DFT results

Calculations on Zn17CrW18N36(111) surface in C2/m with r²SCAN (remark: perhaps lowered by a distortion) yield a γ_surf of 2.07 J m-2.

With r²SCAN, we obtain for the (001) surface of Bi2FeO6 in P42/mnm a γ_surf of 0.43 J m-2.

With r²SCAN, we obtain for CeIr2B(11-22) surface in P6_222 a γ_surf of 1.70 J m-2.

With r²SCAN, we obtain for NdZnPO(10-14) surface in R-3m a γ_surf of 0.69 J m-2.

With r²SCAN, we obtain for Na8Tl7Ni8InF48(10-10) surface in P312 (remark: may be polar) a γ_surf of 0.76 J m-2.

Calculations on Y3ZrO(111) surface in Pm-3m with r2SCAN+rVV10 yield a γ_surf of 1.32 J m-2.

Calculations on Ti6N5(10-1) surface in C2/m with r²SCAN yield a γ_surf of 1.69 J m-2.

With r2SCAN+rVV10, we obtain for the (310) surface of Hf5O2 in C2/c a γ_surf of 2.38 J m-2.

With r²SCAN, we obtain for CeCu4Ga(010) surface in Cmmm a γ_surf of 1.19 J m-2.

With r2SCAN+rVV10, we obtain for YCu2Te3(001) surface in C2/m a γ_surf of 0.36 J m-2.

Calculations on the (011) surface of YTi4N5 in Immm with r²SCAN yield a γ_surf of 1.25 J m-2.

Calculations on Ta2Cu(116) surface in I4/mmm with r²SCAN yield a γ_surf of 2.45 J m-2.

Calculations on the (210) surface of ZrTaN in P4/nmm with r²SCAN yield a γ_surf of 2.38 J m-2.

With r2SCAN+D4, we obtain for HfTeSe(11-20) surface in P3m1 a γ_surf of 0.74 J m-2.

With r²SCAN, we obtain for Ag8Ga7RhO16(11-20) surface in R-3m a γ_surf of 1.68 J m-2.

Calculations on the (201) surface of CaAu2Si in Pnma with r²SCAN yield a γ_surf of 0.76 J m-2.